Within r2SCAN+rVV10, the etch step (*N)2Si(OH)2 + H2O(g) → (*N)Si(OH)3 + *NH (H2O breaking the Si-N back bond; once the site has reacted with 1 H2O; the site also has a dative bond to *NH2) on β-Si3N4(0001) with 6.0 OH and 6.0 NH per nm² (1.50 nm² cell) (remark: the surface is metastable, as it has a lower form) is found to have a Si-O distance at the transition state (a bond that the reaction forms) of 1.89 Å, a N-H distance at the transition state (a bond that the reaction forms) of 1.68 Å, a scissile O–H bond length in the transition structure of 1.03 angstrom and a scissile Si–N bond length in the transition structure of 2.57 angstrom.
The reaction O-SiH2(NHtBu)* + MeOH → O-SiH2(OMe)* + tBuNH2 (co-reactant's ligand exchange; following O-H* + SiH2(NHtBu)2 → O-SiH2(NHtBu)* + tBuNH2; the grafted Si is bonded to one O of the surface) on (101) face of α-cristobalite (SiO2) bearing 4.9 single silanols (≡Si–OH) per square nanometre (1.63 nm² surface cell) was studied in r2SCAN+rVV10 (remark: the saddle covers only part of the step), where its saddle-point distance R(Si···O) of the bond formed in the reaction equals 2.16 angstrom, its saddle-point distance R(H···O) of the bond formed in the reaction equals 1.30 angstrom, its saddle-point distance R(H···N) of the bond formed in the reaction equals 1.05 angstrom, its interatomic O-H distance at the TS for the shorter of two bonds that break equals 1.11 angstrom, its interatomic O-H distance at the TS for the longer of two bonds that break equals 1.73 angstrom and its TS bond length of the scissile Si-N bond equals 1.86 angstrom.